Calculated properties

| compound | case | method | remark | A_iso(⁶⁹Ga) [MHz] | dipolar hyperfine coupling T(⁶⁹Ga) (A∥ = A_iso + 2T) [MHz] |
|---|---|---|---|---|---|
| hexagonal GaN | vacancy–magnesium complex (v(Ga)–Mg(Ga)), charge -1, spin 3/2, about C1 symmetry, nucleus: Ga with 4 N at 1.89 to 1.97 Å, 1.89 Å from the atom with the most spin | r2SCAN on HSE06 geometries | the isotropic part lacks core polarization; in a test radical the isotropic part was over 25% off the all-electron value | -37.3 | 0.52 |
| beta-Ga2O3 | nitrogen–nitrogen complex (N(O)–N(O)), charge +1, spin 1/2, on the O site with 3 Ga at a mean 1.87 Å and the O site with 3 Ga at a mean 1.87 Å, about C2h symmetry, nucleus: Ga with 5 O at 1.90 to 2.08 Å and 1 N at 2.30 Å, 2.3 Å from the atom with the most spin, mean of 2 alike | PBEsol on HSE06 geometries | this charge is never the stable one; the isotropic part lacks core polarization | 105 | 11.0 |